Simulation summary

Within r2SCAN+rVV10, the band of the symmetric N-H stretch of weakly hydrogen-bonded NH2 bonded to Si (2 modes per cell) at the reacting site after the step N-H* + SiPh(OMe)3 → N-SiPh(OMe)2* + MeOH on β-Si3N4(0001) with 6.0 NH2/nm² and 6.0 NH/nm² (1.5 nm² supercell) (remark: such values missed their lab check in r2SCAN+rVV10; the product may have lower forms; rough for a hydrogen-bonded group) is found to have an anharmonicity-corrected wavenumber (Morse model) of 3316 cm⁻¹.